1. tetragonal LaCr4N4 (lanthanum chromium nitride) (I4/m): DFT (r2SCAN) logarithmic volume derivative of the magnetic moment 1.09, bulk modulus under hydrostatic loading 182 GPa